Calculated properties

With r2SCAN meta-GGA, we obtain for tetragonal W₂CuO₆ (space group P4mm) a calculated band gap of 0.00 eV. Calculations on tetragonal TlMn₂CsSb₂ (space group P4mm) with HSE06 hybrid DFT yield a calculated band gap of 0.54 eV. With HSE06 hybrid DFT, we obtain for monoclinic LiV₃O₈ (lithium trivanadate) (space group P2₁/m) a calculated band gap of 2.99 eV. Calculations on CaSiAs2S6 (space group P1) with r2SCAN meta-GGA yield a calculated band gap of 1.48 eV. With r2SCAN+U, we obtain for SrCrF4 (space group I4/mcm) a calculated band gap of 3.21 eV. With HSE06 hybrid DFT, we obtain for monoclinic SbB₂O₃F₃ (space group C2) a calculated band gap of 6.28 eV. With r2SCAN meta-GGA, we obtain for orthorhombic Ru₂SrO₄ (space group Cmmm) a calculated band gap of 0.20 eV. Calculations on tetragonal KBa₂Be₂BC₆O₁₈ (space group I4̄2d) with HSE06 hybrid DFT yield a calculated band gap of 6.68 eV. With r2SCAN+rVV10, we obtain for hexagonal CrC (chromium monocarbide) (space group P6₃/mmc) a calculated band gap of 0.00 eV. Calculations on FePd6AlB (space group P4) with r2SCAN meta-GGA yield a calculated band gap of 0.00 eV. Calculations on monoclinic Ta₂ZnYbKN₅ (space group Cc) with HSE06 hybrid DFT yield a calculated band gap of 1.63 eV. Calculations on trigonal PtSi₂As₄ (space group P3̄) with r2SCAN+rVV10 yield a calculated band gap of 0.69 eV. Calculations on orthorhombic MoZr₃N₆ (space group Pnma) with r2SCAN meta-GGA yield a calculated band gap of 2.27 eV. With r2SCAN meta-GGA, we obtain for tetragonal VRh₂O₆ (space group P4₂/mnm) a calculated band gap of 0.00 eV. With r2SCAN meta-GGA, we obtain for monoclinic HfMg₃O₅ (space group C2/m) (treated as non-magnetic) a calculated band gap of 5.34 eV. Calculations on rhombohedral LaIBr (space group R3m) with HSE06 hybrid DFT yield a calculated band gap of 0.77 eV. Calculations on orthorhombic FeBr₂ (ferrous bromide) (space group Pbcn) with r2SCAN+U+rVV10 yield a calculated band gap of 2.87 eV. With HSEsol, we obtain for tetragonal Li₈SiSe₆ (space group I4̄) a calculated band gap of 3.23 eV. With r2SCAN meta-GGA, we obtain for orthorhombic AlMn₂Nd₂GeSi₂ (space group Amm2) (remark: 4f levels left out) a calculated band gap of 0.00 eV. With HSE06 hybrid DFT, we obtain for monoclinic Ru₁₂Er₂Sr₃O₃₆ (space group Pm) (remark: 4f levels left out) a calculated band gap of 1.37 eV. With r2SCAN meta-GGA, we obtain for monoclinic Nb₃U (space group P2/m) a calculated band gap of 0.00 eV. Calculations on LuCu7O12 (space group Im-3) with r2SCAN meta-GGA yield a calculated band gap of 0.46 eV. Calculations on Sr3La2Sb4 (space group R3) with r2SCAN meta-GGA yield a calculated band gap of 0.93 eV. Calculations on Sc3AsO6 (space group P-1) with r2SCAN+rVV10 yield a calculated band gap of 4.00 eV.